[r²SCAN] chromium at the coincidence-lattice interface of ruthenium (0001) with the titanium-terminated (111) face of TiN, one impurity atom per 1.01 nm², near-coincidence match of 16:13 surface cells, in-plane rotation 13.9°, misfit accommodated by straining TiN 0.3% and 0.3% (remark: not checked against measurements; an idealized interface, with no sites tried inside the TiN): segregation energy from a substitutional site in bulk Ru (negative if bound) (most stable site) = -0.09 eV
[RPBE] hcp-Ru STGB (11-24)[1-100] with In solute, one impurity atom per 0.65 nm² (remark: the same calculation in r2SCAN missed its lab check): segregation energy from a substitutional site in bulk Ru (negative if bound) (most stable site) = -1.26 eV